* the gas-phase dissociation GeF(NH2)2 → Ge(NH2)2 + F: PBE0-D3(BJ)//ωB97X-D3(BJ) (remark: not checked against measurements) bond dissociation energy at 0 K 3.27 eV
* α-cristobalite SiO2(101) with 4.9 Q³ silanols/nm², Hf atom (in AlCl3HHfO2; bonded to O and 3 Cl, and to O of the surface) of the adsorbed product of the step Al-O-H* + HfCl4 → Al-O-HfCl3* + HCl (earlier: AlMe3 monomer binds at O-H and loses Me as CH4, then H2O replaces the grafted group's Me with OH, releasing CH4 (twice)), adsorption density 0.61 nm⁻²: PBEsol ΔSCF on r²SCAN+rVV10 geometries (remark: not checked against measurements; the product may have lower forms; less sure for a transition metal in a compound) core-level Hf 4f7/2 binding-energy shift (relative to Hf bonded to 4 Cl in gaseous HfCl4) -1.39 eV
* added Ir atom in a-Al2O3, in the -1 charge state, mean over the most stable site of each cell: r²SCAN (remark: this method missed its lab check; a learned potential made the glass) distance from Ir to its nearest atom 2.07 Å
* monoclinic zirconia, Zr self-interstitial, charge -1, spin 1/2, about C1 symmetry, nucleus: Zr with 7 O at 2.04 to 2.29 Å, 3.37 Å from the atom with the most spin: HSE (remark: hardly checked against measurements for such a metal; much of the isotropic part may be the PAW potential's error; the isotropic part is numerically unsure by about 3 MHz; the orbital term is left out, and may be large; the isotropic part lacks core polarization) isotropic ⁹¹Zr hyperfine coupling a -10.6 MHz
* reaction RuCl2(CO)3(g) → Ru(s) + Cl2(g) + 3 CO(g): rev-vdW-DF2 (remark: this method missed its lab check, putting depositions too far uphill) electronic reaction energy 3.95 eV, reaction free energy with each gas at 1 bar (200 °C) 1.84 eV, reaction free energy with each gas at 1 bar (300 °C) 1.44 eV, reaction free energy with each gas at 1 bar (400 °C) 1.04 eV
* amorphous Ta2O5 film surface with an areal OH density of 4.7/nm², tricarbonyl(trimethylenemethane)ruthenium adsorbed on a full inhibitor layer of ethanol (bound by EtOH + OH* → C2H5O* + H2O; 4.7 per nm²), less one molecule per cell,, 1.27 nm² periodic slab model: r²SCAN+rVV10 (remark: not checked against measurements; one patch of a glass that a learned potential made; the slab has a lower form) molecular adsorption energy (negative if bound) -0.65 eV
* the gas-phase oxidative addition Ru(CO)4 + HCl → RuHCl(CO)4: ωB97X-D3(BJ) transition-state entropy at 298 K and 1 bar (relative to the separated reactants, singlet path) -145.6 J/(mol K), zero-point contribution to the transition-state enthalpy (relative to the separated reactants, singlet path) 0.7 kJ/mol
* amorphous-phase InGaZnO4, Ga atom (bonded to 4 O; 3.71 Å from the defect) at interstitial H (charge +1; as a hydroxyl; nearest metals Zn at 2.2 Å, Ga at 2.3 Å, In at 2.4 Å, In at 2.6 Å and Zn at 2.7 Å): r²SCAN (remark: such values missed their lab check; a learned potential made the glass) quadrupole coupling C_Q of ⁷¹Ga 18.9 MHz, field-gradient asymmetry η 0.46
* α-alumina (space group R-3c), Ni interstitial: r²SCAN with HSE06 band edges (remark: a lower state may be missing) lowest stable charge -2 e
* (0001)-oriented β-Si3N4 with 6.0 NH2 and 6.0 NH surface species per nm², band of the antisymmetric N-H stretch of weakly hydrogen-bonded NH2 bonded to Si (one mode per cell) at the reacting site after the step N-H* + SiMe2(NMe2)2 → N-SiMe(NMe2)2* + CH4, slab model with a cell area of 1.5 nm²: rev-vdW-DF2 (remark: not checked against measurements; the product may have lower forms) infrared intensity (per cell, field normal to the surface) 19 km/mol
* HfO2 (hafnium oxide), recoil event initiated on the oxygen sublattice, monoclinic baddeleyite structure, axes a < b < c, β = 99°, bonded to 4 Hf, 192-atom cell at 0 K, kicked along [-1 0.34 0.28], 20° from pointing at a bonded neighbour, on a line that passes 0.7 Å from the Hf atom 2.0 Å ahead, one trajectory after a recoil of 29.7 eV: r²SCAN (remark: not checked against measurements) energy stored in the relaxed damage 4.91 eV
* monoclinic CuAl (space group C2/m), stoichiometric composition, β = 125°: PBEsol + transition-state theory with r²SCAN vibrations (remark: the same calculation in r2SCAN missed its lab check on diffusion in compounds; leaves out a mechanism that could be faster; a lower path may exist) Arrhenius activation energy at 300 °C of the net-transport (not tracer) diffusivity of whole formula units (along c) 1.99 eV, log10 of the net-transport (not tracer) diffusivity of whole formula units in cm²/s at 100 °C (along c) -26.7, log10 of the net-transport (not tracer) diffusivity of whole formula units in cm²/s at 300 °C (along c) -17.4, log10 of the net-transport (not tracer) diffusivity of whole formula units in cm²/s at 400 °C (along c) -14.8
* amorphous oxide with a metal composition of In:Ga:Zn = 5:1:3, Ga atom (bonded to 4 O; 3.92 Å from the defect) at an O vacancy (charge +2; the missing O was bonded to 2 In and 1 Zn; nearest metals Zn at 2.0 Å, In at 2.4 Å, In at 2.5 Å, In at 3.4 Å and In at 3.5 Å): r²SCAN (remark: such values missed their lab check; a learned potential made the glass) quadrupole coupling C_Q of ⁷¹Ga 18.6 MHz, field-gradient asymmetry η 0.78
* the gas-phase ion-pair formation e⁻ + SnMeI2 → SnI2⁻ + CH3⁺ + e⁻: B2GP-PLYP-D3(BJ)//ωB97X-D3(BJ) (remark: not checked against measurements) thermochemical threshold energy at 0 K 8.93 eV
* orthorhombic HfO2 (Pca21, No. 29) with 6.25% of its cations replaced by La, one (001) cation plane being filled before the adjacent one is started, and 1.56% of its O sites left vacant to balance the charge, zero stress, Hf30La2O63 supercell, homogeneous polarization switching via the tetragonal phase: DFT-LDA (remark: not checked against measurements; the tetragonal structure is distorted) switching barrier 67.9 meV per formula unit, energy of the reversed state relative to the start, with the dopants left in place 43.2 meV per formula unit, spontaneous polarization (half the charge switched along c) 53.0 μC/cm²
* gas-phase reaction ZnMe(iPr) → ZnHMe + propene: CCSD(T)//PBE0-D3(BJ) (remark: not checked against measurements) reaction enthalpy at 298 K 88.5 kJ/mol
* native copper oxide modeled as Cu2O(100) with 5.6 bridging OH nm⁻², reaction O-[C4H12NSi]* + Ru(EtCp)2 → O-Ru(EtCp)* + [C4H12NSi]EtCp (Ru(EtCp)2 = bis(ethylcyclopentadienyl)ruthenium) at a full inhibitor layer of bis(dimethylamino)dimethylsilane (bound by SiMe2(NMe2)2 + H* → SiC4H12N* + C2H7N; 1.4 per nm²), surface cell area 1.43 nm², p = 10 Pa: transition-state theory on r²SCAN+rVV10 (remark: not checked against measurements; from a constrained structure, not a true saddle; the final products' energy is unknown; with estimated vibrations) log10 of the net rate per site in s⁻¹, ignoring competing reactions (150 °C) -44.7, log10 of the net rate per site in s⁻¹, ignoring competing reactions (250 °C) -36.5, log10 of the net rate per site in s⁻¹, ignoring competing reactions (350 °C) -30.8
* surface step AlCl* + H* → Al* + HCl* on a RhAl(110) surface terminated by both Al and Rh: harmonic transition-state theory on r²SCAN+rVV10//rev-vdW-DF2 (remark: the same calculation in rev-vdW-DF2 missed its lab check on barriers; no saddle, and the path may rise further) log10 of the forward rate constant in s⁻¹ (200 °C, per site at unit coverages) -13.4, log10 of the forward rate constant in s⁻¹ (300 °C, per site at unit coverages) -8.7, log10 of the forward rate constant in s⁻¹ (400 °C, per site at unit coverages) -5.4, log10 of the backward rate constant in s⁻¹ (300 °C, per site at unit coverages) 12.8
* the second intermediate in the aqueous oxidation of the Si-Si bond of SiH2(OH)-SiH2OH (a cluster model of silicon) by H2O2, 3 further explicit waters, etchant at 1 mol/L, multistep oxidation; at this point: adduct: B3LYP-D4/C-PCM Si-Si distance (bond to the leaving group) 2.355 Å
* P63mc ZnO containing 1.2×10²¹ cm⁻³ of Mo_Zn substitutional defects (2.78% of Zn sites), regular array of uncharged dopant atoms, r2SCAN-optimized cell of the undoped host, site point group 3m, spin-orbit effects omitted: r²SCAN (remark: not checked against measurements) mean energy of the lowest majority-spin Mo d level in the conduction band (above the valence band edge) 3.05 eV, bottom of the lowest majority-spin Mo d level in the conduction band (above the valence band edge) 2.83 eV, top of the lowest majority-spin Mo d level in the conduction band (above the valence band edge) 3.23 eV, filling of the lowest majority-spin Mo d level in the conduction band 1.0 %, share on Mo of the lowest majority-spin Mo d level in the conduction band 50 %
* m-ZrO2(-111) fluorinated to 18.0 F per nm², reaction Zr* + 4 F* + 3 HNMe2(g) → Zr vacancy + ZrF(NMe2)3(g) + 3 HF(g) at a top Zr atom (originally bonded to already come out onto the surface, 6.4 Å from its site, and has 6 F), rebuilt surface geometry, in-plane cell area 1.33 nm²: ωB97M-V//r²SCAN+rVV10 (remark: r2SCAN+rVV10 missed its lab check on which materials etch; the surface has many rebuilt forms, and lower ones may exist; the surface is metastable, as it has a lower form) overall reaction energy per atom removed 6.11 eV
* reaction Rh(acac)3(g) + 9 NH3(g) → Rh(s) + 9 HCN(g) + 6 CO(g) + 39/2 H2(g), acac: acetylacetonate: ωB97M(2) with measured sublimation enthalpies (remark: the same calculation in ωB97M-V missed its lab check) reaction enthalpy at 298 K 21.66 eV
* β-silicon carbide, Fe on the Si site, charge state -1, 5 unpaired electrons, free-carrier scattering neglected, defect concentration 1 × 10²⁰ cm⁻³: HSE06 (partly with r²SCAN force constants) + T-matrix and Boltzmann transport (remark: the same calculation in r2SCAN missed its lab check on dopants that give free carriers; leaves out scattering by the defect's spin or reorientation) mean phonon-defect scattering rate from the mass change alone (2 THz) 0.070 ns⁻¹, mean phonon-defect scattering rate from the mass change alone (3 THz) 0.42 ns⁻¹, mean phonon-defect scattering rate from the mass change alone (4 THz) 1.7 ns⁻¹, mean phonon-defect scattering rate from the mass change alone (6 THz) 21 ns⁻¹, mean phonon-defect scattering rate from the mass change alone (8 THz) 96 ns⁻¹, mean phonon-defect scattering rate from the mass change alone (12 THz) 41 ns⁻¹
* single Mn atom on freestanding monolayer 1H-MoTe2 with a V_Mo defect: RPBE on r²SCAN+rVV10 geometries (remark: not checked against measurements; leaving the opening costs more) barrier to pass through the sheet from its deepest site 4.98 eV